Computed values

formula, space group, theory, result
Sn2TaNbTe4, #187, r²SCAN+rVV10, absorptive part of the interband relative permittivity at 0.5 eV 45; absorptive part of the interband relative permittivity at 0.75 eV 22; absorptive part of the interband relative permittivity at 1 eV 11; absorptive part of the interband relative permittivity at 1.25 eV 8.7; absorptive part of the interband relative permittivity at 1.5 eV 10; absorptive part of the interband relative permittivity at 2 eV 14
PdPt3, #139, r2SCAN, absorptive part of the interband relative permittivity at 3 eV 11; absorptive part of the interband relative permittivity at 5 eV 4.4